DFT results

At the BEEF-vdW level, a (101)-oriented Au2PtMg3 surface (P4/mmm, tetragonal) (6.0 Å thick film) (remark: doubtful: it includes the strain energy of another functional's geometry) shows a surface energy of 1.10 J/m².